## ScLuS2Br2, point defect V_Lu^{0} in a sheet, simulation box of 36 atoms
DFT (r2SCAN) results
remark: doubtful
vacuum work function: 7.08 eV

## Cu8Al [I4/mmm], (110) surface, 10.8 Å film
WC results
vacuum work function: 4.54 eV